Computed values

formula	space group	system	theory	remark	result	expt.
Bi1 In1 O4	#13	-	MACE-MPA-0 (machine-learned potential)	-	average volume per atom 13.7 Å3/atom	-
Br2 Cl4 In1 Sc1	#5	-	LDA	doubtful: it includes the strain energy of another functional's geometry	energy of mixing ΔE_mix (reference states: ScCl2Br and InCl2Br, both in space group C2/m) 12.28 meV atom⁻¹	-
As2 In6 P3 Sb1	#25	-	PBEsol	-	lowest ω_opt(Γ) (< 0 if imaginary) 33.53 cm-1; average lattice thermal conductivity at room temperature 12.25 W/m-K; average κL at room temperature (isotopically pure) 12.28 W/m-K	-
Be1 Ge1 Os1	#107	-	N12	-	enthalpy of formation -0.31 eV per atom	-
Ge1 Si3 Ta1 W1	#99	ε_biax = +1.6% in the (100) plane, all other strains zero	r2SCAN+SOC	-	density of states N(E) averaged over approximately EF ± 0.2 eV 0.221 states/eV per atom	-
Cu1 Ni1 Ti1	#107	-	MACE-MPA-0 (machine-learned potential)	-	enthalpy of formation -0.31 eV per atom	-
Al1 Bi1 Ga4 P2 Sb2	#8	-	HSE06	-	average volume per atom 25.7 Å3/atom	-
Br4 Cs1 In2 Tl1	#10	-	PET-OMat-S (machine-learned potential)	-	average volume per atom 41.1 Å3/atom	-
Co2MnSn	Fm-3m	-	r2SCAN+rVV10	-	density of states N(E) averaged over approximately EF ± 0.2 eV 0.407 states/eV per atom; mean carrier speed at the Fermi energy 5.050 10⁵ m/s; spin polarization P close to the Fermi level 24.96 %; largest local magnetic moment (spin contribution) 3.439 Bohr magnetons	ordered moment 4 μB (L2_1, for Mn)
rhombohedral tricalcium silicate	-	uniaxially strained by -0.5% along [0001]	r2SCAN	-	average transverse strain 0.106 %	-
C4 Si1 Ti1 V2	#156	-	r2SCAN	without LO-TO splitting	maximum zone-center phonon frequency (no LO-TO splitting) 748 cm-1	-
Mg6 O7 Zn1	#166	pressurized to 2 GPa	PET-OMat-S (machine-learned potential)	-	average lattice thermal conductivity at room temperature 13.02 W/m-K; in-plane (⊥ c) lattice thermal conductivity at room temperature 15.30 W/m-K; c-axis κ_lat at room temperature 8.448 W/m-K; average κL at room temperature (isotopically pure) 13.70 W/m-K	-